Calculated properties

Sc2AsPS8 (P1, No. 1) by vdW-DF3-opt1 => energy of mixing from ScPS4 and ScAsS4 in the P-1 structure 2.780 meV/atom